DFT results

zircon-type ScPO4, +2.4% uniaxial strain along [100], other dimensions held by r²SCAN (remark: doubtful) => conduction-band effective mass 4.39 m_0
SrBa3Ge2O6 in #164, -1% biaxial strain in the (10-10) plane by HSE (remark: doubtful) => conduction-band effective mass 0.94 m_0
Ba3ZnAs2O in P4/mmm, at 0.5 GPa by GGA-PBEsol (remark: doubtful: the gap is so narrow that the bands may be inverted) => conduction-band effective mass 0.40 m_0
Cs2US4 in I4/mmm by GGA-PBEsol => conduction-band effective mass 0.87 m_0
Bi2Sb2STe5 in R3m by rSCAN => conduction-band effective mass 0.27 m_0
C6Al2Cl10N2S4 in #2, +2% uniaxial strain along [001], other dimensions held by rVV10 => conduction-band effective mass 1.99 m_0
1:2 ordered perovskite Ta2MgBa3O9, at 3 GPa by MS2 => conduction-band effective mass 0.70 m_0
CoCdSe2 in #115 by HSE (remark: not the ground state) => conduction-band effective mass 0.80 m_0
C14Cl8S2 in #14 by r2SCAN+D3(BJ) => conduction-band effective mass 1.82 m_0
XeBr2 in I4/mmm by SG4 (remark: doubtful) => conduction-band effective mass 0.89 m_0
CrFCl2 in #71, +2% biaxial strain in the (001) plane, other dimensions held by rev-vdW-DF2 (remark: doubtful) => conduction-band effective mass 1.07 m_0
FeLa2LiO6 in #148 by r2SCAN+rVV10 (remark: not the ground state) => conduction-band effective mass 1.44 m_0